First-principles data

[LDA] Ga3N2P [P3m1]: D(E) averaged from about 0.2 eV below to about 0.2 eV above E_F = 0.067 states/eV per atom
[r2SCAN] RhTeBr [P3m1], sheet, 3 layers (remark: doubtful): E_vac − E_CBM = 4.0 eV